{"compound": "Li2BrCl", "space_group": "R-3m", "system": "1 + 1 superlattice", "method": "GW (G0W0 from PBE)", "theoretical band-gap energy [eV]": 7.35}
{"compound": "VTa2N3", "space_group": "P-6, hexagonal", "method": "DFT-LDA", "theoretical band-gap energy [eV]": 0.00}
{"compound": "KLiTaNbO6", "space_group": "R3", "system": "1 + 1 superlattice", "method": "GGA-PBE", "theoretical band-gap energy [eV]": 2.74}
{"compound": "Mo3Nb", "space_group": "P4/mmm, tetragonal", "method": "r2SCAN meta-GGA", "theoretical band-gap energy [eV]": 0.00}
{"compound": "Li3PS4", "space_group": "I-42m, tetragonal", "method": "HSE06@PBE", "theoretical band-gap energy [eV]": 3.97}
{"compound": "GeSi2", "space_group": "I4_1/amd, tetragonal", "method": "vdW-DF", "theoretical band-gap energy [eV]": 0.71}
{"compound": "Ga2TeSe", "system": "freestanding sheet, double layer, interlayer rotation 180°, Te at the Ga top site", "method": "GGA-PBE", "theoretical band-gap energy [eV]": 0.93}
{"compound": "SiGe", "space_group": "I-4m2, tetragonal", "system": "(3,3) superlattice", "method": "GGA-PBEsol", "theoretical band-gap energy [eV]": 0.37, "measured": "Si0.5Ge0.5 (alloy, amorphous): optical gap = 1.45 eV (film, hydrogenated a-Si,Ge:H, about 50 at.% Ge, glow discharge, Tauc plot)"}
{"compound": "NbSeTe", "system": "freestanding sheet, double layer, interlayer rotation 180°, Se at the Te top site", "method": "SCAN", "theoretical band-gap energy [eV]": 0.00}
{"compound": "Ga3SbPAs", "space_group": "Pm, monoclinic", "system": "(2,2) superlattice", "method": "PBEsol+D3(BJ)", "theoretical band-gap energy [eV]": 0.31}
{"compound": "WMoS2TeSe", "space_group": "P3m1", "system": "1 + 1 superlattice", "method": "HSE06 hybrid DFT", "theoretical band-gap energy [eV]": 0.88}
{"compound": "SbNbC2", "space_group": "P6_3mc, hexagonal", "method": "r2SCAN+rVV10", "theoretical band-gap energy [eV]": 0.00}